Computed values

* Ta<sub>3</sub>Cr (No. 123): PBEsol+DMFT maximum long-time d-shell magnetic moment in the paramagnetic phase 0.368 μ_B, largest equal-time local magnetic moment of any d shell 1.919 μ_B, QP mass enhancement 1.146
* L21 Co<sub>2</sub>MnGa, Al<sub>Mn</sub> defect, substitution level 1/8: PBEsol+DMFT maximum long-time d-shell magnetic moment in the paramagnetic phase 3.250 μ_B, largest equal-time local magnetic moment of any d shell 3.471 μ_B
* KBaVF6 (P3m1): PBEsol+DMFT maximum long-time d-shell magnetic moment in the paramagnetic phase 1.963 μ_B, largest equal-time local magnetic moment of any d shell 2.080 μ_B
* alpha-Sr2VO4 (I4/mmm): PBEsol+DMFT maximum long-time d-shell magnetic moment in the paramagnetic phase 0.696 μ_B, largest equal-time local magnetic moment of any d shell 1.576 μ_B